Simulation summary

Within DFT (r2SCAN), ZrSi7C8 (P3m1, No. 156) is found to have a CBM effective mass of 0.99 m₀.